Calculated properties

compound, space group, method, result
TaMo3, Imma, r2SCAN, mean Bader charge (Ta) 0.61 e; mean Bader charge (Mo) -0.20 e
Hg4Te3S, "P-4m2, no. 115", r²SCAN+rVV10, mean Bader charge (Hg) 0.27 e; mean Bader charge (Te) -0.16 e; mean Bader charge (S) -0.61 e